First-principles data

| compound | symmetry | system | method | remark | CBM depth below vacuum [eV] |
|---|---|---|---|---|---|
| (11-20) rubidium hexafluorobismuthate surface | R-3, No. 148 | 7.8 Å slab | TM | - | 6.14 |
| (11-20) Ta2TiSiC4 surface | P3m1, No. 156 | 4.9 Å slab | r2SCAN+SOC | - | 4.02 |
| (101) germanium surface | P4_2/mnm, No. 136 | slab thickness 9.7 Å, H-passivated | rev-vdW-DF2 | - | 3.77 |
| (010) Cu2SnTe3 surface | Imm2, No. 44 | 6.4 Å slab | r2SCAN+SOC | - | 4.68 |
| (001) ullmannite-type IrSbSe surface | - | 6.2 Å slab | r2SCAN | - | 4.50 |
| (110) zirconium germanate surface | I4_1/amd, No. 141 | 4.7 Å slab | r2SCAN+rVV10 | - | 4.16 |
| (10-10) wurtzite lithium bromide surface | P6_3mc, No. 186 | 14.3 Å slab | r2SCAN+rVV10 | - | 1.79 |
| Ga4N3As | Cm | (010) surface, 5.0 Å film | PBEsol | - | 4.46 |
| (001) ullmannite-type IrSbS surface | - | 6.0 Å slab | r2SCAN+rVV10 | - | 4.54 |
| (110) Sc2CrF8 surface | C2/m, No. 12 | 15.3 Å slab | HISS | - | 3.08 |
| InGa2Sb3 | Cmc21 | (010) surface, 11.4 Å film | HSE06 | - | 3.98 |
| NbO2I | Pnma, No. 62 | ultrathin sheet, 1L | r2SCAN+D3(BJ) | - | 4.75 |
| (001) MgB2C2 surface | Pnnm, No. 58 | 5.5 Å slab | r2SCAN+D3(BJ) | - | 3.77 |
| (110) ordered Zr0.5Ti0.5O2 surface | I4_1md, No. 109 | 7.1 Å slab | HSEsol | - | 4.31 |
| (100) BaAgSeF surface | P4/nmm, No. 129 | 8.6 Å slab | HSE06 | - | 2.18 |
| TiSn3S3Se5 | Pm, No. 6 | ultrathin sheet, 1L | HSEsol+SOC | doubtful | 5.81 |